According to r²SCAN+SOC, positive charge carriers (holes) in LuSF (#166) has a peak relaxation-time-normalized power factor at 300 K with S at least 100 μV K⁻¹ in absolute value of 7.3 ×10¹⁰ W/(m K² s). According to r²SCAN+SOC, electrons in BaZn(BO3)F (P-6) has a maximum power factor per unit relaxation time (PF/τ) at 300 K of 2.9 ×10¹⁰ W/(m K² s), a maximum power factor per unit relaxation time (PF/τ) at 600 K of 8.1 ×10¹⁰ W/(m K² s) and a maximum power factor per unit relaxation time (PF/τ) at 900 K of 14 ×10¹⁰ W/(m K² s). At the r²SCAN+SOC level, positive charge carriers (holes) in Ba<sub>2</sub>SrGa<sub>2</sub>As<sub>4</sub> (#12) (remark: The undoped crystal's own electrons and holes change the coefficient by 10 μV/K or more up to 10¹⁹ per cm³ at 300 K, up to 10²⁰ at 600 K and up to 10²⁰ at 900 K, and the second set's often at heavier doping and lower temperature too. Those values, of which some even have their sign reversed, hang on the gap, and on giving electrons and holes the same relaxation time. r2SCAN usually makes a gap too narrow. HSE06 gives these bands a gap of 0.44 eV) shows a maximum power factor per unit relaxation time (PF/τ) at 300 K of 9.2 ×10¹⁰ W/(m K² s), a maximum power factor per unit relaxation time (PF/τ) at 600 K of 24 ×10¹⁰ W/(m K² s) and a maximum power factor per unit relaxation time (PF/τ) at 900 K of 31 ×10¹⁰ W/(m K² s). At the r²SCAN+SOC level, electron transport in CaAuAs (#194) (remark: The undoped crystal's own electrons and holes change the coefficient by 10 μV/K or more up to 10²⁰ per cm³ at 300 K, up to 10²⁰ at 600 K and up to 10²⁰ at 900 K, and the second set's often at heavier doping and lower temperature too. Those values, of which some even have their sign reversed, hang on the overlap, and on giving electrons and holes the same relaxation time. r2SCAN can close a real gap) shows a maximum power factor per unit relaxation time (PF/τ) at 300 K of 5.9 ×10¹⁰ W/(m K² s), a maximum power factor per unit relaxation time (PF/τ) at 600 K of 19 ×10¹⁰ W/(m K² s) and a maximum power factor per unit relaxation time (PF/τ) at 900 K of 38 ×10¹⁰ W/(m K² s). According to r²SCAN+SOC, positive charge carriers (holes) in CaZnOSe (#186) has a maximum power factor per unit relaxation time (PF/τ) at 300 K of 5.7 ×10¹⁰ W/(m K² s), a maximum power factor per unit relaxation time (PF/τ) at 600 K of 20 ×10¹⁰ W/(m K² s) and a maximum power factor per unit relaxation time (PF/τ) at 900 K of 36 ×10¹⁰ W/(m K² s). According to HSE06+SOC, electron transport in beta-platinum(IV) oxide (#58) has a maximum power factor per unit relaxation time (PF/τ) at 300 K of 42 ×10¹⁰ W/(m K² s), a maximum power factor per unit relaxation time (PF/τ) at 600 K of 88 ×10¹⁰ W/(m K² s) and a maximum power factor per unit relaxation time (PF/τ) at 900 K of 120 ×10¹⁰ W/(m K² s). According to HSE06+SOC, electron transport in BaZnSn<sub>2</sub>F<sub>8</sub> (#2) has a maximum power factor per unit relaxation time (PF/τ) at 300 K of 18 ×10¹⁰ W/(m K² s), a maximum power factor per unit relaxation time (PF/τ) at 600 K of 43 ×10¹⁰ W/(m K² s) and a maximum power factor per unit relaxation time (PF/τ) at 900 K of 61 ×10¹⁰ W/(m K² s). According to r²SCAN+SOC, positive charge carriers (holes) in ordered Mg<sub>0.125</sub>Cd<sub>0.875</sub>O (#156) (remark: The undoped crystal's own electrons and holes change the coefficient by 10 μV/K or more up to 10¹⁹ per cm³ at 600 K and up to 10²⁰ at 900 K, and the second set's often at heavier doping and lower temperature too. Those values, of which some even have their sign reversed, hang on the gap, and on giving electrons and holes the same relaxation time. r2SCAN usually makes a gap too narrow. HSE06 gives these bands a gap of 1.45 eV) has a maximum power factor per unit relaxation time (PF/τ) at 300 K of 12 ×10¹⁰ W/(m K² s), a maximum power factor per unit relaxation time (PF/τ) at 600 K of 28 ×10¹⁰ W/(m K² s) and a maximum power factor per unit relaxation time (PF/τ) at 900 K of 38 ×10¹⁰ W/(m K² s). At the HSE06+SOC level, positive charge carriers (holes) in lanthanum trifluoride (#194) shows a maximum power factor per unit relaxation time (PF/τ) at 300 K of 13 ×10¹⁰ W/(m K² s), a maximum power factor per unit relaxation time (PF/τ) at 600 K of 34 ×10¹⁰ W/(m K² s) and a maximum power factor per unit relaxation time (PF/τ) at 900 K of 50 ×10¹⁰ W/(m K² s). At the HSE06+SOC level, positive charge carriers (holes) in Mg<sub>2</sub>AsN<sub>3</sub> (#36) shows a maximum power factor per unit relaxation time (PF/τ) at 300 K of 20 ×10¹⁰ W/(m K² s), a maximum power factor per unit relaxation time (PF/τ) at 600 K of 52 ×10¹⁰ W/(m K² s) and a maximum power factor per unit relaxation time (PF/τ) at 900 K of 67 ×10¹⁰ W/(m K² s). At the HSE06 hybrid DFT level, electron transport in PrBi<sub>2</sub>O<sub>4</sub>I (#123) shows a maximum power factor per unit relaxation time (PF/τ) at 300 K of 2.3 ×10¹⁰ W/(m K² s), a maximum power factor per unit relaxation time (PF/τ) at 600 K of 6.6 ×10¹⁰ W/(m K² s) and a maximum power factor per unit relaxation time (PF/τ) at 900 K of 12 ×10¹⁰ W/(m K² s). According to HSE06+SOC, holes in Sn(AsO4)F (Pnma) has a maximum power factor per unit relaxation time (PF/τ) at 300 K of 9.3 ×10¹⁰ W/(m K² s), a maximum power factor per unit relaxation time (PF/τ) at 600 K of 14 ×10¹⁰ W/(m K² s) and a maximum power factor per unit relaxation time (PF/τ) at 900 K of 15 ×10¹⁰ W/(m K² s).